DFT results

cubic lanthanum titanium trioxide by SCAN -> average DOS within approximately ±0.2 eV of the Fermi level 0.405 states/eV per atom
HfPt8 (space group I4/mmm) by r²SCAN-L -> enthalpy of formation -0.53 eV atom⁻¹
LaHfPO6 (space group P312), using the LaHfSbO6 cell parameters by r2SCAN -> mean distance to the closest neighbouring atom 1.910 Å, mean bond length between the P site and its 6 nearest neighbours 1.780 Å
Hf2TaB6 (space group P6/mmm) by PBEsol (remark: without LO-TO splitting) -> highest Γ-point phonon frequency 837 1/cm
Ba2IrCoCd4 (space group Amm2) by PBEsol+DMFT -> theoretical energy gap 0.00 eV
KYbBr3 (space group Pm-3m), (111)-plane biaxial strain: +1.5% by PBEsol -> conduction-band effective mass 0.36 mₑ
In2Ga3Al3As8 (space group P3m1), P3m1 order with 40% unlike pairs by HSE12s -> theoretical energy gap 1.06 eV
SrZrFe4Ge4 (space group C2/m) by PBEsol -> atomic volume 16.0 A^3/atom
Ge6Se5Te (space group C2/m), pressurized to 2 GPa by r2SCAN -> distance from germanium to the furthest atom in its first coordination sphere 3.066 Å, relative volume change -4.507 %
Ag4In2Sn (space group R-3m) by rMS-RPBEl -> theoretical energy gap 0.00 eV
Sr2Ti2SnO8 (space group C2/m) by LC-ωPBE (remark: without LO-TO splitting) -> highest Γ-point phonon frequency 710 1/cm
Hf3ZrO8 (space group P-1) by r2SCAN -> theoretical energy gap 3.79 eV
BaSbS2F (space group P21/c) by r²SCAN+D3(BJ)-ATM -> conduction-band effective mass 0.57 mₑ
hcp Fe (space group P63/mmc), spins 120° spiral by PBEsol -> magnetization M 0.00 μB per atom; vs measured: Fe (Im-3m): saturation moment per atom 2.22 μB (from saturation magnetisation)
Cr2TiW2N5 (space group P3m1), (0001)-plane biaxial strain: +2% by PBEsol -> (0001) out-of-plane strain -0.704 %
CsNa2VO4 (space group I-42m) by PBEsol -> conduction-band effective mass 1.74 mₑ